Crystal & Space group & System & Functional & Mean distance from Cl to its nearest neighbour [Å] \\
\hline
TiBrClI$_{2}$ & Cmmm & 2 + 2 superlattice & HSE06+D3 & 2.237 \\